Computed values

## Hf₃Si₂ in P4/mbm, copper-for-hafnium substitution (Cu(Hf)) (6-fold site), 1/18 substitution
r²SCAN results
lattice constant a: 6.987 Å
c lattice constant: 3.648 Å
mean dopant-site bond length (CN = 6): 2.709 Å
atomic volume change ΔΩ/Ω0: -0.698 %

## KClF₂ in R-3m, bromine-for-chlorine substitution (Br(Cl)), 1/8 substitution
r²SCAN results
lattice constant a: 4.330 Å
c lattice constant: 16.91 Å
mean dopant-site bond length (CN = 2): 1.979 Å
atomic volume change ΔΩ/Ω0: 0.127 %

## Au₂Ag₇Sn₃ in Amm2, gallium-for-tin substitution (Ga(Sn)) (next to 6 Ag and 6 Sn), 1/9 substitution
r²SCAN results
lattice constant a: 9.612 Å
cell length b: 3.033 Å
c lattice constant: 15.82 Å
mean dopant-site bond length (CN = 12): 3.019 Å
atomic volume change ΔΩ/Ω0: -1.467 %

## AgCrP₂S₆ in P2/c, mercury-for-silver substitution (Hg(Ag)), 1/4 substitution
r²SCAN+rVV10 results
remark: not the ground state
lattice constant a: 6.757 Å
cell length b: 10.61 Å
c lattice constant: 5.916 Å
mean dopant-site bond length (CN = 6): 2.792 Å
atomic volume change ΔΩ/Ω0: -0.119 %